First-principles data

According to HSE06, Na2S·5H2O (No. 63) has a theoretical energy gap of 4.64 eV. According to HSE06, BaAgCuGeS4 (No. 82) has a volume per atom of 22.7 Å3/atom. At the r2SCAN+rVV10 level, VCrP (Pnma) shows a rigidity modulus of 116 GPa and a modulus of elasticity of 287 GPa. At the vdW-DF3-opt2 level, Ba2Pb4(OH)2S5 (R-3m) shows a crystal density of 6.17 g cm⁻³ and an energy relative to competing phases of 27 meV per atom. According to r2SCAN, Pt8Al (No. 65) has a crystal density of 19.46 g cm⁻³, an energy relative to competing phases of 19 meV per atom, an E_coh of 5.77 eV/atom and a DOS at the Fermi level of 1.20 per eV per atom. According to r2SCAN, FeVSi22O48 (No. 1) has an enthalpy of formation of -2.93 eV/atom. At the r2SCAN level, the (021) HfZr2N surface (No. 36) shows a surface energy of 2.18 J/m². At the HSE06 level, KLa2AgTe4 (No. 10) shows a theoretical energy gap of 1.83 eV.